DFT results

zinc tungsten fluoride ZnWF6 in R-3, No. 148; r2SCAN+U; sizes of spin moments (with spin-orbit coupling, W): 0.93 μB; net spin moment (with spin-orbit coupling): 1.94 μB per formula unit